1. cubic CoSi (P213, no. 198), one Cl atom captured by the Si monovacancy, Cl adjacent to 7 Co and 3 Si: r2SCAN shortest Cl-Co interatomic distance 2.16 Å, shortest Cl-Si interatomic distance 2.73 Å, Cl offset from the closest perfect-lattice Si position (a vacancy) 0.28 Å